Computed values

Formula, Case, Functional, Remark, Result
α-cristobalite SiO2(101) slab bearing 4.9 single silanols (≡Si-OH) per square nanometer of surface, "band of the torsion of OH bonded to Ta (mixed with the Ta-O stretch of OH bonded to Ta; the higher in wavenumber of 2 such; one mode per cell) at the reacting site before the step Ta-O-H* + HfCl4 → Ta-O-HfCl3* + HCl (earlier: TaCl5 binds at O-H and loses Cl as HCl, then H2O replaces the grafted group's Cl with OH, releasing HCl (four times)), lateral cell size 1.6 nm²", r²SCAN+rVV10, "not checked against measurements; less sure, as it couples to atoms that were held", "infrared intensity (per cell, field normal to the surface) 21 km/mol"
hydroxyl-terminated monoclinic HfO2(-111) with 2.3 terminal and 2.3 bridged OH per nm², "band of the antisymmetric stretch of H bonded to Hf and Si (mixed with the symmetric stretch of H bonded to Hf and Si; the higher in wavenumber of 2 such; one mode per cell) at the reacting site after the step O-H* + SiH3(NSi2H6) → O-SiH3* + disilazane, lateral cell size 1.3 nm²", r²SCAN+rVV10, not checked against measurements; the product may have lower forms, "infrared intensity (per cell, field normal to the surface) 39 km/mol"
Si(110) covered with hydrogen except at the reacting site, "band of the umbrella of SnH3 bonded to Si (one mode per cell) at the reacting site after the step SnH4(g) → SnH3* + H* (at two bonded surface atoms (bare Si and bare Si)), lateral cell size 1.3 nm²", rev-vdW-DF2, not checked against measurements; the product may have lower forms, "infrared intensity (per cell, field normal to the surface) 100 km/mol"
bare AlN(10-10), "band of the antisymmetric Al-N stretch of N bonded to three Al and Hf (mixed with the Hf-N stretch of N bonded to three Al and Hf; the highest in wavenumber of 3 such; one mode per cell) at the reacting site after the step Hf(NMe2)4 → Hf(NMe2)3* + NMe2*, 0.9 nm² cell", PBEsol, "not checked against measurements; the product may have lower forms; rough, from few k-points", "infrared intensity (per cell, summed over both in-plane directions) 510 km/mol"
bare Ir(111), "band of the rock of CH3 bonded to N (the highest in wavenumber of 3 such; one mode per cell) at the reacting site before the step NMe2* + H* → HNMe2 (earlier: HNMe2 dissociates at a bond to H), 1.0 nm² cell", r²SCAN+rVV10, not checked against measurements, "infrared intensity (per cell, field normal to the surface) 1.4 km/mol"
Al(111) (clean), "band of the antisymmetric Al-N stretch of N bonded to two Al and two C (mixed with the skeletal bend at N bonded to two Al and two C; one mode per cell) at the reacting site after the step SiMe3* → SiMe2* + Me* (earlier: SiMe3(NMe2) dissociates at its bond to NMe2), lateral cell size 1.1 nm²", rev-vdW-DF2, not checked against measurements; the product may have lower forms, "infrared intensity (per cell, field normal to the surface) 0.6 km/mol"
"NH2/NH-terminated β-Si3N4(0001) (6.0 NH2 nm⁻², 6.0 NH nm⁻²)", "band of the antisymmetric N-H stretch of NH2 bonded to Si (one mode per cell) at the reacting site after the step N-H* + Hf(NEtMe)4 → N-Hf(NEtMe)3* + HNEtMe, lateral cell size 1.5 nm²", PBEsol, not checked against measurements; the product may have lower forms, "infrared intensity (per cell, field normal to the surface) 0.3 km/mol"
Mo(110) (clean), "band of the C-H stretch of CH3 bonded to Mo and Si (the higher in wavenumber of 2 such; 2 modes per cell) at the reacting site after the step SiMe3(NMe2) → SiMe3* + NMe2*, lateral cell size 1.1 nm²", rev-vdW-DF2, not checked against measurements; the product may have lower forms, "infrared intensity (per cell, field normal to the surface) 9.4 km/mol"
"Ge(100)-(2×1), with one OH and one H on each dimer, and every OH on the same side of the row", "band of the Ge-O stretch of O bonded to Ge and Hf (mixed with the Hf-O stretch of O bonded to Ge and Hf; the lower in wavenumber of 2 such; one mode per cell) at the reacting site after the step O-H* + Hf(NMe2)4 → O-Hf(NMe2)3* + HNMe2, 1.3 nm² cell", PBEsol, not checked against measurements; another conformer than in r2SCAN+rVV10; the product may have lower forms, "infrared intensity (per cell, field normal to the surface) 0.2 km/mol"
amorphous InGaZnO4 surface model (OH coverage = 6.9 nm⁻²), "band of the symmetric C-H stretch of CH2 bonded to C and N (2 modes per cell) at the reacting site before the step O-H* + O-SiH2(NEt2)* → (O)2SiH2* + HNEt2 (earlier: SiH2(NEt2)2 binds at O-H and loses NEt2 as HNEt2), lateral cell size 1.2 nm²", PBEsol, "not checked against measurements; one small patch, and a learned potential made the glass", "infrared intensity (per cell, field normal to the surface) 41 km/mol"
hydroxylated (0001) surface of α-Al2O3 at a bridging OH coverage of 15.3 nm⁻², "band of the O-H stretch of OH bonded to two Al (the higher in wavenumber of 2 such; 2 modes per cell) at the reacting site before the step O-H* + HfBr4 → O-HfBr3* + HBr, lateral cell size 1.4 nm²", PBEsol, "not checked against measurements; rough, from few k-points", "infrared intensity (per cell, summed over both in-plane directions) 9.0 km/mol"
"Si0.5Ge0.5(100) with OH bonded to each dimer's Si and H bonded to its Ge, alternating from side to side along the dimer row", "band of the symmetric C-H stretch of CH3 bonded to Si (3 modes per cell) at the reacting site after the step O-H* + SiMe3(NMe2) → O-SiMe3* + HNMe2, lateral cell size 1.2 nm²", r²SCAN+rVV10, not checked against measurements; one random arrangement of the alloy; the product may have lower forms, "infrared intensity (per cell, field normal to the surface) 3.3 km/mol"
bare W(110), "band of the twist of CH2 bonded to C and S (mixed with the rock of CH3 bonded to C; one mode per cell) at the reacting site after the step EtSH → SEt* + H* (EtSH dissociates at a bond to H), 1.1 nm² cell", rev-vdW-DF2, not checked against measurements; the product may have lower forms, "infrared intensity (per cell, field normal to the surface) 0.3 km/mol"